Simulation summary

[DFT-r2SCAN] monoclinic sodium copper chloride Na4CuCl5 (C2/m): bulk modulus = 24 GPa